{"compound": "Ta2Ti3Si", "space_group": "P63/mmc, no. 194", "method": "PET-OMat-S (machine-learned potential)", "remark": "doubtful: it relaxed to a cell whose proportions differ from the given one's by over 8%", "elastic constant C44 [GPa]": 61.18, "Poisson's ratio (Hill average)": 0.324, "longitudinal speed of sound in a polycrystal [km/s]": 4.980, "transverse speed of sound in a polycrystal [km/s]": 2.539, "elastic Debye temperature [K]": 330.4}
{"compound": "Ca2Hg3Si", "space_group": "R-3m, no. 166", "method": "SevenNet-0 (machine-learned potential)", "elastic constant C44 [GPa]": 9.83}
{"compound": "LiRhGa2", "space_group": "Fm-3m", "method": "r²SCAN", "elastic constant C44 [GPa]": 88.93, "Poisson's ratio (Hill average)": 0.349}
{"compound": "InAlBi2", "space_group": "R3m, no. 160", "system": "using the InAlSb2 cell parameters", "method": "PET-MAD-S 1.6 (machine-learned potential)", "elastic constant C44 [GPa]": 17.69, "Poisson's ratio (Hill average)": 0.349, "longitudinal speed of sound in a polycrystal [km/s]": 3.444, "transverse speed of sound in a polycrystal [km/s]": 1.659, "elastic Debye temperature [K]": 174.6}